NbN in P-6m2, Cl trapped at a vacancy of Nb, Cl next to 6 N and 8 Nb | RPBE on rescaled r²SCAN geometries (remark: not checked against measurements; the small cell strains the interstitial, raising its energy) | binding energy Eb between the vacancy and the Cl interstitial (zero-point vibrations omitted, positive if binding is favourable): 4.54 eV | trapping energy of interstitial chlorine at the vacancy (positive if trapping is favourable, including r2SCAN zero-point energy): 4.57 eV